Computed values

r2SCAN+rVV10 shifted to the HSE06 gap gives C₈H₂₀S₂Si₂ (P1̄, no. 2) a refractive index at 589 nm for light polarized at 33° to a of 1.67, a refractive index at 589 nm at 30° to the c axis of 1.70 and a refractive index at 589 nm in a direction 49° from the b axis of 1.71.

DFT-HSE06 gives Ti₃O₃N₂ (Cmc2₁, no. 36) a calculated smallest direct band-gap energy E_g,dir of 3.19 eV and a calculated SOC-corrected band gap of 3.12 eV.